{"compound": "pristine (100) surface of TiN", "system": "reaction [C2H5S2]* + Ru(tmm)(CO)3 → [C2H5S2]Ru(tmm)(CO)2* + CO (Ru(tmm)(CO)3 = tricarbonyl(trimethylenemethane)ruthenium) at a full inhibitor layer of 1,2-ethanedithiol (bound by ethanedithiol → C2H5S2* + ½ H2; 3.4 per nm²), less one molecule per cell,, 1.78 nm² supercell, gas pressure 10 Pa", "method": "transition-state theory on r²SCAN+rVV10", "remark": "not checked against measurements; a higher saddle may lie on the way; an unconfirmed saddle; the reference layer relaxed to a lower form; with estimated vibrations", "activation energy for reaction out of the adsorbed state from the Arrhenius equation at 250 °C [eV]": 1.77, "log10 of the prefactor of the reaction from the adsorbed state in s⁻¹ at 250 °C": 13.1, "lg(k/s⁻¹) for the reaction starting from the adsorbed state, 250 °C": -4.0, "log10 of the fraction of impinging molecules that react at 250 °C": -14.6}
{"compound": "bare W(110)", "system": "reaction AlMe2(OiPr) → AlC4H10O* + CH3* (AlMe2(OiPr) = isopropoxodimethylaluminium) at a full inhibitor layer of butanethiol (bound by BuSH → C4H9S* + ½ H2; 6.1 per nm²), less one molecule per cell,, 1.48 nm² cell", "method": "r²SCAN+rVV10", "remark": "the inhibitors move aside, over an unknown barrier; the reference layer relaxed to a lower form", "dTS(Al–C), reacting atoms [Å]": 2.81, "dTS(Al–W), reacting atoms [Å]": 2.79, "dTS(C–W), reacting atoms [Å]": 2.33}
{"compound": "hydroxylated monoclinic HfO₂(-111) surface with 2.3 terminal and 2.3 bridging OH groups per nm²", "system": "reaction MoCl5 → MoCl4* + Cl*, 1.31 nm² periodic slab model", "method": "r²SCAN+rVV10", "remark": "not checked against measurements; other bonds change too", "reaction energy from the separated reactants to the adsorbed products [eV]": -3.80}
{"compound": "amorphous SiO₂ with 4.1 OH per 100 Å² of surface", "system": "reaction Ir(MeCp)(chd) → Ir(MeCp)* + chd (Ir(MeCp)(chd) = (1,3-cyclohexadiene)(methylcyclopentadienyl)iridium), 1.45 nm² periodic slab model", "method": "HSE06-D3(BJ)//r²SCAN+rVV10", "remark": "r2SCAN+rVV10 missed its lab check on barriers; one patch of a glass that a learned potential made; the products lie above the transition state; the slab has a lower form", "Ea from the adsorbed state [eV]": 2.18, "apparent activation energy relative to the separated reactants [eV]": 0.99}